DFT results

Q: What does optB86b-vdW on r2SCAN geometries give for Nb migration by the vacancy mechanism in AuAl2 (space group Fm-3m) (on Al's site, paired with a vacancy of Al) (remark: not checked against measurements)?
A: The solute-vacancy binding energy (positive if they attract) is 0.54 eV.

Task: estimate the RPBE on r2SCAN geometries result for vacancy-assisted K migration in hexagonal TaN (space group P6̄m2) (on Ta's site, paired with a vacancy of Ta) (remark: not checked against measurements; a structure wasn't relaxed in its final electronic state).
Answer: solute-vacancy binding energy (positive if they attract) 1.04 eV

Q: What does PBEsol on r2SCAN geometries give for vacancy-assisted Mn migration in orthorhombic TiSi₂ (space group Cmcm) (on Ti's site, paired with a vacancy of Ti, axes a < c < b) (remark: not checked against measurements)?
A: The solute-vacancy binding energy (positive if they attract) is 0.04 eV.

Task: estimate the r²SCAN result for Fe migration by the vacancy mechanism in V2N (space group P-31m) (on V's site, paired with a vacancy of V) (remark: not checked against measurements).
Answer: solute-vacancy binding energy (positive if they attract) 0.26 eV

Q: What does r²SCAN give for vacancy-assisted Pd migration in cubic HfN (space group Fm3̄m) (on Hf's site, paired with a vacancy of Hf) (remark: not checked against measurements)?
A: The solute-vacancy binding energy (positive if they attract) is 0.08 eV.

Task: estimate the PBEsol on r2SCAN geometries result for vacancy-assisted Zr migration in tetragonal Ru₂Al₃ (space group I4/mmm) (on Al's site, paired with a vacancy of Al) (remark: not checked against measurements; a lower, disordered structure isn't counted).
Answer: solute-vacancy binding energy (positive if they attract) 0.03 eV

Task: estimate the r²SCAN result for Ni migration by the vacancy mechanism in RhAl (space group Pm-3m) (on Rh's site, paired with a vacancy of Rh) (remark: not checked against measurements).
Answer: solute-vacancy binding energy (positive if they attract) 0.13 eV

Q: What does r²SCAN give for vacancy-assisted Na migration in trigonal Ta₂N (space group P3̄1m) (on Ta's site, paired with a vacancy of Ta) (remark: not checked against measurements)?
A: The solute-vacancy binding energy (positive if they attract) is 0.32 eV.

Task: estimate the optB86b-vdW on r2SCAN geometries result for Ir migration by the vacancy mechanism in MoSi2 (space group I4/mmm) (starting from Ir on Si's site and a vacancy of Si, whose lowest pair has Ir moved to Mo's site) (remark: not checked against measurements; may not be converged with the cell's size; the host rearranges differently round the pair and the lone vacancy).
Answer: solute-vacancy binding energy (positive if they attract) 1.14 eV

Task: estimate the PBEsol on r2SCAN geometries result for vacancy-assisted Ru migration in orthorhombic ZrSi₂ (space group Cmcm) (on Zr's site, paired with a vacancy of Zr, axes c < a < b) (remark: not checked against measurements).
Answer: solute-vacancy binding energy (positive if they attract) 0.10 eV

Task: estimate the RPBE on r2SCAN geometries result for vacancy-assisted Ru migration in hexagonal NbSi₂ (space group P6₂22) (on Nb's site, paired with a vacancy of Nb) (remark: not checked against measurements).
Answer: solute-vacancy binding energy (positive if they attract) 0.33 eV

Q: What does PBEsol on r2SCAN geometries give for vacancy-assisted Zn migration in cubic Mo₃Al (space group Pm3̄n) (on Mo's site, paired with a vacancy of Mo) (remark: not checked against measurements)?
A: The solute-vacancy binding energy (positive if they attract) is 0.89 eV.

Q: What does RPBE on r2SCAN geometries give for vacancy-assisted Cd migration in trigonal Ni₂Al₃ (space group P3̄m1) (starting from Cd on Ni's site and a vacancy of Ni, whose lowest pair has Cd moved to Al's site) (remark: not checked against measurements; the host rearranges differently round the pair and the lone vacancy)?
A: The solute-vacancy binding energy (positive if they attract) is 0.39 eV.

Task: estimate the RPBE on r2SCAN geometries result for vacancy-assisted Pd migration in cubic Mo₃Si (space group Pm3̄n) (on Mo's site, paired with a vacancy of Mo) (remark: not checked against measurements).
Answer: solute-vacancy binding energy (positive if they attract) 1.12 eV

Task: estimate the PBEsol on r2SCAN geometries result for In migration by the vacancy mechanism in RuAl (space group Pm-3m) (on Al's site, paired with a vacancy of Al) (remark: not checked against measurements; a structure wasn't relaxed in its final electronic state; the vacancy wasn't relaxed in its final electronic state; in the lowest pair an atom of Ru has filled the Al vacancy and left its own site empty).
Answer: solute-vacancy binding energy (positive if they attract) 0.45 eV

Q: What does RPBE on r2SCAN geometries give for vacancy-assisted Sn migration in hexagonal V₂AlC (space group P6₃/mmc) (on Al's site, paired with a vacancy of Al) (remark: not checked against measurements)?
A: The solute-vacancy binding energy (positive if they attract) is 0.34 eV.